Calculations on inward oxygen diffusion at NbSi₂(101̄2) (Si-terminated) (9.8 O/nm² adlayer (10/cell), weakest-bound atom, subsurface ≤ 2.15 Å deep → 2.15–4.3 Å deep, most stable site of each range, rest on the surface) with rev-vdW-DF2 (remark: not checked against measurements; the layer reconstructs the surface, and other reconstructions may be lower; metastable, as a structure with another adatom moved lies lower; not the effective barrier, as the route passes a lower minimum that would trap the atom) yield an energy of the saddle point relative to the starting site (without zero-point energy) of 3.19 eV.
With BEEF-vdW on rescaled rev-vdW-DF2 geometries, we obtain for outward hopping of Si at the Al termination of Al₃Ti(110) (Si areal density 1.4 nm⁻², from the energetically preferred site 2.15–5 Å below the surface to that in the top 2.15 Å) (remark: not checked against measurements; metastable, as a structure with a displaced host atom lies over 1 eV lower; the saddle leads to a state with a displaced host atom; not the effective barrier, as the route passes a lower minimum that would trap the atom) an energy of the saddle point relative to the starting site (without zero-point energy) of 0.88 eV.
Calculations on inward migration of hydrogen at the aluminum-terminated θ-CuAl₂(001) surface (9.6 H/nm² adlayer (7/cell), weakest-bound atom, subsurface ≤ 2.15 Å deep → 2.15–5 Å deep, most stable site of each range, rest on the surface) with r²SCAN+rVV10 on rescaled rev-vdW-DF2 geometries (remark: not checked against measurements; a lower minimum on the outer side makes the barrier from there higher; the saddle leads to a state with another adatom moved; not the effective barrier, as the route passes a lower minimum that would trap the atom) yield an energy of the saddle point relative to the starting site (without zero-point energy) of 0.63 eV.
With rev-vdW-DF2, we obtain for outward O migration at the mixed Si/Ti termination of C54-TiSi₂(131) (axes a < b < c, 1.4 O atoms/nm², from its most stable site 2.15 to 4.3 Å deep to that up to 2.15 Å deep) (remark: not checked against measurements; a lower route may have been missed; not the effective barrier, as the route passes a lower minimum that would trap the atom) an energy of the saddle point relative to the starting site (without zero-point energy) of 0.46 eV.
Calculations on outward hopping of F at the Al termination of NiAl(100) (weakest-bound F_ads of 7 per cell (10.6 atoms nm⁻²), starting 2.15–4.3 Å below the surface and ending in the first 2.15 Å below it, both at minimum-energy sites, coadsorbates staying on the surface) with r²SCAN+rVV10 on rescaled rev-vdW-DF2 geometries (remark: not checked against measurements; run without spin, though it may be magnetic; not the effective barrier, as the route passes a lower minimum that would trap the atom) yield an energy of the saddle point relative to the starting site (without zero-point energy) of 0.44 eV.